Calculated properties

orthorhombic CdSr₂O₃ [#63] by HSE06 → net spin moment 0.0 μ_B/atom
trigonal BaGe₄O₉ [#150] by r2SCAN → bulk modulus B 99 GPa
tetragonal CdMgSi₂P₄ [#82] by HSE06 → calculated minimum direct energy gap 2.11 eV, calculated band gap including spin-orbit coupling 2.11 eV
Sc5SiTe5 [C2/m] by r2SCAN → bulk modulus B 58 GPa
tetragonal WTiNiO₆ [#102] by r2SCAN+U → net spin moment 0.0 μ_B/atom
orthorhombic FeSiB [#58] by r2SCAN → net spin moment 0.0 μ_B/atom
triclinic RuAg₈Sb₇S₈ [#1] by HSE06 → calculated minimum direct energy gap 0.98 eV
CuGe2P3 [Cc] by an optimally tuned hybrid (PBE-based) → tuned short-range Hartree–Fock exchange fraction 18.6 %, spread Ω of the Wannier function used in the optimal tuning 3.49 Å²
tetragonal Ag₃NiSc₄ [#123] by r2SCAN → calculated band gap 0.0 eV
tetragonal Ni₆Ba₂As₅ [#139] by r2SCAN → cell volume per atom 18 Å3/atom
Mg2ZnSeS2 [Cmc21] by HSE06 → calculated band gap 3.9 eV
rock-salt YAs [Fm-3m] by r2SCAN+rVV10 → bulk modulus B 84 GPa
triclinic Al₁₆Bi₈TeSe₃₁ [#1] by HSEsol → formation energy -0.8 eV/atom
rhombohedral SnCa₃Se₄ [#166], start: r²SCAN by G₀W₀@r2SCAN → minimum direct band gap E_g (G0W0 on r2SCAN) 2.50 eV, G₀W₀/r²SCAN gap difference E_g(direct) − E_g(fundamental) 0.00 eV
tetragonal Sc₂PbO₂ (101) surface [#139] by r2SCAN → E_surf 0.9 J m-2
alpha-quartz SiO2 [P3121] by r2SCAN → net spin moment 0.0 μ_B/atom